Compound  Case  Functional  Remark  ΔE_rel at q = +7, initial geometry q = +6 [eV]  Huang–Rhys factor in charge state +7, starting from the geometry of charge state +6  Effective vibrational quantum ħΩ at charge +7 along the generalized coordinate Q between charge states +7 and +6 [meV]  ΔE_rel at q = +6, initial geometry q = +7 [eV]  Huang–Rhys factor in charge state +6, starting from the geometry of charge state +7  Effective vibrational quantum ħΩ at charge +6 along the generalized coordinate Q between charge states +7 and +6 [meV]
baddeleyite-type hafnia  P_O, at the O site with 3 Hf neighbors (average distance 2.08 Å), spin moment 0 μB in the +7 charge state and 1 μB in the +6 charge state  HSE06  it has rearranged away from the named sites; one charge is never the lowest (negative U); an unsure charge correction; such values missed their lab check  2.39  65  34  1.52  35  39